Computed values

amorphous form of In$_{2}$O$_{3}$, O atom (bonded to 4 In at 2.12 to 2.19 Å), undefected host, quenched structure no. 3 / DFT-r2SCAN (remark: such values missed their lab check; a learned potential made the glass) / quadrupole coupling C_Q of ¹⁷O: 1.62 MHz / field-gradient asymmetry η: 0.60
amorphous InGaZnO4 (cooled at 3 K/ps), O atom (bonded to 2 In and 2 Zn; 2.83 Å from the defect) at interstitial H (charge +1; as a hydroxyl; nearest metals Zn at 2.3 Å, Ga at 2.4 Å, In at 2.5 Å, In at 2.8 Å and Zn at 3.0 Å) / DFT-r2SCAN (remark: such values missed their lab check; a learned potential made the glass; includes a lasting rearrangement of the glass; the sign means little, as η is near 1) / quadrupole coupling C_Q of ¹⁷O: -2.57 MHz / field-gradient asymmetry η: 0.99